Calculated properties

* MgZn$_{5}$Te$_{6}$ (magnesium zinc telluride) (P3m1): LDA calculated smallest direct gap 1.050 eV
* KNaZn$_{2}$P$_{2}$ (potassium sodium zinc phosphide) (P4mm): r2SCAN+D3(BJ) calculated smallest direct gap 1.036 eV
* KCoO$_{2}$ (potassium cobalt oxide) (P4/nmm): HSE06 (remark: not the ground state; doubtful: two programs disagree under PBEsol) lowest optical phonon at the zone centre (negative if imaginary) 104.7 cm⁻¹
* HgBe$_{3}$S$_{3}$Se (R3m), +2% axial strain in the [11$\bar{2}$0] direction: PBEsol static permittivity 10.6
* CsBa$_{2}$TaO$_{5}$ (cesium barium tantalum oxide) (Immm), constrained to the RbBa$_{2}$TaO$_{5}$ lattice: PBEsol calculated smallest direct gap 3.327 eV
* PdAuSb$_{2}$ (palladium gold antimonide) (P$\bar{3}$m1): SevenNet-l3i5 (machine-learned potential) volume 22.7 Å³/atom
* delafossite AgAlO$_{2}$ (R$\bar{3}$m), +3% shear, axes [0001] and [11$\bar{2}$0]: PBEsol energy relative to the unstrained cell 0.629 meV/atom, shear stress 0.615 GPa
* Hf$_{3}$S$_{5}$Se (R3): r2SCAN+D3(BJ) hole mass (harmonic mean over directions) 0.755 m_e
* Pt4GeSi (P4mm): PET-OMat-S (machine-learned potential) volume 15.8 Å³/atom
* KNa$_{2}$TlBrCl$_{3}$ (Pm), ε$_{biax}$ = +1.5% in the (001) plane: PBEsol calculated smallest direct gap 3.659 eV
* Y$_{2}$AgAuTe (yttrium silver gold telluride) (Amm2): r2SCAN-L volume 26.6 Å³/atom
* AgRbBi2S4 (C2): PBEsol volume 28.8 Å³/atom